First-principles data

Within HSE06-D3(BJ)//r2SCAN+rVV10, the reaction aniline → NHPh* + H* (by N-H scission, opening one of the surface's Si-O bonds) on dried amorphous SiO2, with strained, exposed Si and 1.4 free OH per nm² (1.45 nm² cell) (remark: r2SCAN+rVV10 missed its lab check on barriers; one patch of a glass that a learned potential made; the slab has a lower form) is found to have a barrier height measured from the adsorbed state of 0.68 eV and a TS energy relative to separated reactants of -1.17 eV.
Within rev-vdW-DF2//r2SCAN+rVV10, the reaction Si2H6(g) → Si2H5* + H* (dissociative adsorption) at neighbouring atoms of two dimers in one row (bare Si and bare Si) on clean Si(001)-2x1 (periodic surface cell, 2.36 nm²) (remark: r2SCAN+rVV10 missed its lab check on barriers) is found to have a ΔE‡ (from the adsorbed state) of 0.19 eV, a transition state energy with respect to the isolated reactants of -0.42 eV, a reverse barrier of 1.58 eV and an overall reaction barrier, maximum energy rise from any state to a subsequent state of 0.19 eV.
Within r2SCAN+rVV10, the reaction O-H* + butanal → O-(butanal·H)* on β-Si3N4(0001) with 6.0 OH and 6.0 NH per nm² (1.50 nm² cell) (remark: this method missed its lab check on barriers; an unconfirmed saddle; the slab has a lower form) is found to have a barrier height measured from the adsorbed state of 0.73 eV and a TS energy relative to separated reactants of -0.05 eV.
Within HSE06-D3(BJ)//r2SCAN+rVV10, the reaction O-H* + (O)2Hf(NEtMe)2* → (O)3Hf(NEtMe)* + HNEtMe (later ligand exchange; following O-H* + Hf(NEtMe)4 → O-Hf(NEtMe)3* + HNEtMe and then O-H* + O-Hf(NEtMe)3* → (O)2Hf(NEtMe)2* + HNEtMe; the grafted Hf is bonded to two O and one OH of the surface) on hydroxylated α-Al₂O₃(0001) with 15.3 bridging OH/nm² (periodic surface cell, 1.37 nm²) (remark: r2SCAN+rVV10 missed its lab check on barriers) is found to have a forward reaction barrier, E_a,fwd of 0.08 eV, a backward barrier from the adsorbed products of 0.97 eV and an effective energy barrier including the desorption step (largest climb from any state to any later state) of 0.97 eV.